{"formula": "amorphous SiO₂ surface with an OH density of 4.1 nm⁻²", "case": "reaction O-Si(nPr)Cl2* + H2O → O-Si(nPr)Cl(OH)* + HCl (co-reactant's ligand exchange; following O-H* + Si(nPr)Cl3 → O-Si(nPr)Cl2* + HCl; the grafted Si is bonded to one O of the surface), surface cell area 1.45 nm²", "xc": "r2SCAN+rVV10", "remark": "one patch of a glass that a learned potential made", "difference in zero-point energy between the transition state and the adsorbed state [eV]": 0.01, "zero-point vibrational energy (ZPVE) correction to the TS energy, relative to the separated reactants [eV]": 0.12, "ZPE(adsorbed state before reaction) − ZPE(separated reactants) [eV]": 0.11, "zero-point energy correction to the reaction energy from the separated reactants to the separated products [eV]": -0.04}
{"formula": "Si(111), with one H on each top Si atom", "case": "etch step (*Si)GeH2F + HF(g) → *SiH + GeH2F2(g) (HF breaking the last Ge-Si back bond), 1.15 nm² cell", "xc": "r2SCAN+rVV10", "ZPVE correction to the activation barrier from the adsorbed state [eV]": -0.13, "ZPE correction to ETS (referenced to separated reactants) [eV]": -0.06, "ZPE correction to E_ads before reaction [eV]": 0.07, "zero-point energy correction to the reaction energy, from separated reactants to separated products [eV]": 0.01}